When CoWMo2Si8 (Immm) is calculated with LDA (remark: doubtful: it includes the strain energy of another functional's geometry), the ΔH_mix relative to WMoSi4 (Cmmm) and CoMoSi4 (Cmmm) is -18.45 meV/atom.